Computed values

Task: estimate the DFT-r2SCAN result for MoSi₂ (I4/mmm) (C11b phase, under uniaxial compressive stress along [001]) (remark: past the first instability in r2SCAN).
Answer: true compressive stress at 30% compression 419.2 GPa

Task: estimate the rev-vdW-DF2 result for AlHBr₂* on Mo(110) (remark: this method missed its lab check; some starts fell apart, so it may be short-lived).
Answer: adsorption energy E_ads (negative = bound) -2.92 eV and E_form (ref. Al(s), HBr(g), H₂(g)) -4.56 eV